Simulation summary

compound, symmetry, functional, result
trigonal GaCu3BaS4, No. 154, r2SCAN, K/G 2.09; longitudinal acoustic velocity 4.89 km s⁻¹; shear sound velocity 2.65 km s⁻¹; average elastic wave velocity v_m 2.95 km s⁻¹; Debye temperature 325 K; minimum phonon thermal conductivity 0.77 W/(m·K)
triclinic AsS5Cl, No. 1, r2SCAN+rVV10, distance to the convex hull 30 meV per atom; cohesive energy of the solid 3.01 eV per atom; ρ 2.48 g/cm³
MgTcBr6, P-31m, r2SCAN+rVV10, average volume per atom 29.3 Å³ per atom
monoclinic AuMoTa, No. 11, r2SCAN, unscreened intraband plasma energy 3.09 eV; smallest principal Drude plasma energy ħω_p 2.63 eV; lowest bulk plasmon energy 14.02 eV; total solar absorptance of an opaque surface 44 %; visible light transmittance of a 10 nm film 17 %; spectral width of the hyperbolic regime 0.00 eV
tetragonal Al4AuPd3La2, No. 115, r2SCAN, L* (CIELAB colour) 81; color coordinate a* 1; colour coordinate b* 6; C*_ab 6
rhombohedral In4PtPd3, No. 146, r2SCAN, principal component of the electric field gradient at the palladium site -0.77 ×10²¹ V/m²; Pd-site field-gradient asymmetry parameter 0.79; magnitude of C_Q(Pd) 12.3 MHz; highest NQR transition frequency for Pd 3.37 MHz
Nb3Fe8Ir, R3m, r2SCAN, density of states at the Fermi energy including spin-orbit interaction 0.96 per eV per atom; binding energy per atom relative to free atoms (SOC included) 5.27 eV per atom
monoclinic CoLi3NaTeO6, No. 5, r2SCAN+U, K/G 1.64; longitudinal acoustic velocity 6.12 km s⁻¹; shear sound velocity 3.55 km s⁻¹; average elastic wave velocity v_m 3.94 km s⁻¹; Debye temperature 546 K; minimum phonon thermal conductivity 1.6 W/(m·K)
trigonal AcGeMoO6, No. 149, r2SCAN+U shifted to the HSE06 gap, refractive index extrapolated to infinite wavelength 2.11; electronic contribution to the dielectric constant 4.44; n(589 nm) 2.22; birefringence in the long-wavelength limit 0.061; birefringence at 589 nm 0.129; threshold energy for direct absorption of 1 per micrometer 2.25 eV
monoclinic CsSbS2, No. 14, r2SCAN+rVV10, shear modulus 9.8 GPa; Young's modulus (Y) 25.3 GPa; Poisson's ratio σ 0.30; ρ 4.12 g/cm³; bulk modulus B 18.4 GPa; universal anisotropy index A^U 2.1
orthorhombic Cd2MgSe2S, No. 36, r2SCAN+rVV10, avg. Bader charge (Mg) 1.66 e; avg. Bader charge (Cd) 0.85 e; avg. Bader charge (Se) -1.03 e; avg. Bader charge (S) -1.31 e
monoclinic Mn2LaAsN2, No. 11, r2SCAN, (ρλ)_max (worst transport axis) 746 ×10⁻¹⁶ Ω m²